Simulation summary

Co3Fe in P-6m2
functional: RPBE
magnetic moment: 1.8 Bohr magnetons per atom

W3MoSe8 in Pmm2, uniaxial [100] strain of -1.6%
functional: HSE06@PBE
calculated E_g (direct): 1.497 eV

TiCoCu2 in P4mm, +0.5% biaxial strain in the (001) plane
functional: PBE
cell volume per atom: 13 Å³/atom

Hf2ZrTiO8 in C222
functional: PBEsol
remark: doubtful
harmonic mean of the directional hole effective masses: 2.275 m0

CsLaAu4O8 in I-4
functional: MACE-MPA-0+D3(BJ) (machine-learned potential)
formation energy from the elements: -1.1 eV per atom

CdGeI6, sheet, +0.8% biaxial strain in its plane
functional: PET-OMAD-S (machine-learned potential)
E_strain: 0.394 meV atom⁻¹
avg. in-plane σ_2D (tension > 0): 0.135 N/m

MgCd2Zn3O6 in Cm, +2.4% biaxial strain in the (100) plane
functional: HSE06@PBE
calculated energy band gap: 2.1 eV

SnPtSe4 in P2/m, -0.5% biaxial strain in the (100) plane
functional: r²SCAN+D3(BJ)
cell length a: 5.800 Å
cell length b: 3.762 Å
c lattice constant: 6.485 Å
crystal density: 7.391 g/cm^3
avg. NN distance r_NN: 2.548 Å
minimum distance from Sn to its nearest neighbors: 2.666 Å

BaCuInH6 in F-43m
functional: PBE
cell volume per atom: 13 Å³/atom

TiMoS4 in P-6m2, biaxially strained by +3% in the (0001) plane
functional: r²SCAN+rVV10
remark: doubtful
electronic density of states near the Fermi level (within about 0.2 eV): 0.201 states/eV per atom

Sn2GeC2 in Imm2
functional: LDA
formation energy from the elements: 0.8 eV per atom

hexagonal GeSb4Te7 in P-3m1, +2.4% biaxial strain in the (0001) plane
functional: rev-vdW-DF2
E_strain: 7.549 meV atom⁻¹
average in-plane stress (tensile positive): 1.493 GPa

ZrGeSiO6 in P2
functional: HSE06@PBE
calculated E_g (direct): 6.492 eV

HgSiNP in P3m1, +1.5% strain along [11-20], no Poisson relaxation
functional: PBE
E_strain: 1.586 meV atom⁻¹
stress along the uniaxial loading direction (positive for tension): 2.023 GPa

LiScMn2O4 in P4/mmm
functional: optB88-vdW
remark: not the ground state; doubtful: it includes the strain energy of another functional's geometry
formation energy from the elements: -2.4 eV per atom

In5Ga3Te3Se5 in Cm, -2% uniaxial strain along [010]
functional: SevenNet-l3i5+D3(BJ) (machine-learned potential)
E_strain: 1.489 meV atom⁻¹
stress along the uniaxial loading direction (positive for tension): -0.794 GPa